Simulation summary

## Al20Si4P15 (Pmma, #51)
DFT (r2SCAN) results
bulk elastic modulus: 85 GPa

## Co4AlB4 (Immm)
DFT (r2SCAN) results
calculated density: 6.74 g/cm^3
energy above the convex hull of competing phases: 58 meV atom⁻¹
cohesive energy per atom: 5.50 eV/atom
N(E_F): 0.34 per eV per atom

## Mn2MoGe (I4/mmm, #139)
r2SCAN+rVV10 results
calculated density: 8.21 g/cm^3
energy above the convex hull of competing phases: 108 meV atom⁻¹
cohesive energy per atom: 4.31 eV/atom
N(E_F): 0.50 per eV per atom

## B2 MgTl
DFT (r2SCAN) results
bulk elastic modulus: 41 GPa

## MgCoMnF6 (P42nm, #102)
r2SCAN+U results
bulk elastic modulus: 105 GPa

## ZrSi2O6 (P-31m, #162)
DFT (r2SCAN) results
volume per atom: 9.4 Å3/atom

## MgBe25Te26 (P3, #143), (11-20) face
DFT (r2SCAN) results
surface energy γ: 0.39 J/m2

## Cu2O (Fd-3m, #227), temperature: 600, bands: hse06, doping: 21
r2SCAN's bands fitted to HSE06's (with spin-orbit coupling) results
band gap (+) or band overlap (−) of the band structure used, in HSE06 with SOC: 2.55 eV